* CuZrF6 (C2/m), (001) surface, 12.4 Å film: r2SCAN+rVV10 maximum site-projected spin moment 0.832 μ_B
* MoV4SSe9 (R3m): HSE12 maximum site-projected spin moment 1.435 μ_B
* CuMoO4-III: HSEsol (remark: not the ground state) maximum site-projected spin moment 0.763 μ_B
* TlAgMnSnBr6 (R3): DFT-HSE06 maximum site-projected spin moment 4.569 μ_B, ΔH_mix relative to Tl2MnSnBr6 (R-3) and Ag2MnSnBr6 (R-3) 20.27 meV atom⁻¹
* HfFe2Ge (Fm-3m), (110) surface, 16.7 Å film: TASK (remark: doubtful) maximum site-projected spin moment 2.662 μ_B
* Rb11SrK4Zn8Ge8 (Cm): r2SCAN+rVV10 (remark: doubtful) maximum site-projected spin moment 0.015 μ_B
* MnCl4 (C2/c): MGGAC maximum site-projected spin moment 2.963 μ_B
* trirutile MgBi2O6, Au_{Mg} center, 1 out of 4: MS-PBEl maximum site-projected spin moment 0.404 μ_B